A Fe-for-Si substitution (Fe_Si) in α-quartz O2Si (space group P3221) (charge -2, spin 2, about C2 symmetry, nucleus: O with 2 Si at 1.60 to 1.61 Å, 3.54 Å from the atom with the most spin, mean of 2 alike) was studied in HSE, where its isotropic part of the ¹⁷O hyperfine tensor equals -0.05 MHz, its ¹⁷O anisotropic HFCC A_aniso (A∥ = A_iso + 2A_aniso) equals -0.24 MHz, its ¹⁷O quadrupolar coupling constant CQ equals -5.72 MHz, its quadrupole asymmetry parameter equals 0.11 and its Voronoi spin population of the atom equals 0.001 electrons.